At the HSE06//r2SCAN+rVV10 level, AlN(0001), with OH on three in four of the top Al atoms and H2O on the rest (remark: the slab has an unscreened polarization field; this level lies at the slab's back; the surface is metastable, as it has a lower form; a thin slab's edges, which may be those of its other face) shows a conduction band edge position with respect to the vacuum level of -3.51 eV.